WSeTe, ultrathin sheet, εxx = +2.25%, other strain components zero, x ∥ shortest lattice vector by Stillinger-Weber (force field) (remark: without LO-TO splitting) → highest-frequency Γ mode without LO–TO splitting 343 cm⁻¹
Ba2RuTaO6 (barium ruthenium tantalum oxide) (P4/mmm, tetragonal) by MACE-MPA-0 (machine-learned potential) (remark: without LO-TO splitting) → highest-frequency Γ mode without LO–TO splitting 615 cm⁻¹
TiMoN2 (titanium molybdenum nitride) (P3m1, trigonal) by SevenNet-l3i5 (machine-learned potential) (remark: without LO-TO splitting) → highest-frequency Γ mode without LO–TO splitting 565 cm⁻¹
beta′-MgAg, -1.5% [110] uniaxial strain by PBE+SOC (remark: without LO-TO splitting) → highest-frequency Γ mode without LO–TO splitting 214 cm⁻¹
ScInN2 (scandium indium nitride) (R-3m, rhombohedral), pressurized to 6 GPa by r²SCAN (remark: without LO-TO splitting) → highest-frequency Γ mode without LO–TO splitting 622 cm⁻¹
LaLuCO (R3m, rhombohedral), -1.5% [0001] uniaxial strain by GGA-PBEsol (remark: without LO-TO splitting) → highest-frequency Γ mode without LO–TO splitting 527 cm⁻¹
BiSbAs2O10 (P-1, triclinic) by MACE-MPA-0 (machine-learned potential) (remark: without LO-TO splitting) → highest-frequency Γ mode without LO–TO splitting 823 cm⁻¹
Mg4SSe3 (R3m, rhombohedral) by GGA-PBE (remark: without LO-TO splitting) → highest-frequency Γ mode without LO–TO splitting 357 cm⁻¹